Simulation summary

Formula	Space group	System	Theory	Remark	Cell spin magnetic moment [μ_B]	Maximum site-projected spin moment [μ_B]
MoSSe	P-6m2	scandium-for-molybdenum substitution (next to 6 S), 1 out of 8	optB88-vdW	doubtful: the moment doesn't fit the electron count, so bands are partly filled on this k-mesh	0.777	0.166
Zn3Mg4O7	C2/m	nitrogen-for-oxygen substitution (site 4 of 4), 1 out of 21	DFT-PBE	-	1	0.314
Al2AsSb	P3m1	neutral As-on-Al antisite (site 6 of 6), 48-atom cell	DFT-r2SCAN	-	0.000	0.000
Ga3InSe2S2	P3m1	arsenic-for-selenium substitution (site 1 of 2), 1 out of 8	DFT-PBE	doubtful	0.471	0.039
NbTaO5	Pm	zirconium-for-tantalum substitution, 1 out of 4	DFT-PBE	doubtful	0.250	0.024
LiNO3	R-3c	neutral nitrogen vacancy, periodic cell with 40 atoms	DFT-r2SCAN	-	1	0.368
TiS3	P21/m	N substituting for S (site 2 of 3), 1 in 24	r²SCAN+D3(BJ)-ATM	-	0.999	0.072
Zn2HgCd5Se8	P3m1	antimony-for-cadmium substitution (site 5 of 5), 6.67% Sb substitution	DFT-PBE	doubtful	0.334	0.066
TiZrBa2O6	Fm-3m	neutral oxygen vacancy, periodic cell with 30 atoms	DFT-PBEsol	doubtful: the moment doesn't fit the electron count, so bands are partly filled on this k-mesh	0.978	0.093
Al4P3N	P-43m	germanium-for-phosphorus substitution, 1 out of 12	DFT (LDA)	doubtful: the moment doesn't fit the electron count, so bands are partly filled on this k-mesh	0.830	0.286
Ni2Ti2Li3O8	C2/m	cobalt-for-nickel substitution (site 1 of 2), 1 out of 4	BLYP	-	5	1.499
calcite-type MgCO3	-	neutral carbon vacancy, periodic cell with 30 atoms	DFT-PBEsol	-	4	1.028
GeSi2N4	I-42d	neutral silicon vacancy, periodic cell with 28 atoms	DFT-r2SCAN	-	4	0.539
Zn2NiMnTe4	Pmm2	phosphorus-for-tellurium substitution (next to 2 Mn and 2 Zn), 6.25% P doping, +2% biaxial strain in the (001) plane ({001} in the parent tetragonal cell)	DFT-PBE	doubtful: the moment doesn't fit the electron count, so bands are partly filled on this k-mesh	12.69	4.021
MoSeTe	P-6m2	arsenic-for-selenium substitution, 25% As substitution	DFT-HSE06	doubtful	0.120	0.142
In2AsP	P3m1	iron-for-indium substitution (next to 1 As and 3 P), 1 out of 18	DFT-HSE06	-	1	2.300
AlGaP2	P3m1	cadmium-for-gallium substitution, 1 out of 9	DFT-PBE	doubtful	0.375	0.031
Ag6Sc3Na3As4P2	P321	neutral arsenic vacancy (next to 6 Ag and 3 Na), periodic cell with 36 atoms	DFT-PBE	doubtful	1	0.105
rutile-type VF2	-	neutral interstitial hydrogen atom, periodic cell with 24 atoms	LDA+U	-	23	2.758
anatase-type ZrO2	I41/amd	P substituting for O, 1 in 20	r²SCAN+rVV10	-	1	0.399
Zn3MgO4	P3m1	copper-for-magnesium substitution, 1 out of 4	WC	-	1	0.593
nevskite (BiSe)	P-3m1	Pb substituting for Bi (site 2 of 3), 1 in 18	PBE+D3(BJ)	doubtful: the moment doesn't fit the electron count, so bands are partly filled on this k-mesh	0.501	0.035
orthorhombic ZrSrO3	Pnma	sodium-for-strontium substitution, 25% Na substitution	DFT-PBE	-	0.999	0.115
zincblende AlAs	-	tellurium-for-arsenic substitution, 1 out of 16	DFT-PBE	doubtful	0.185	0.003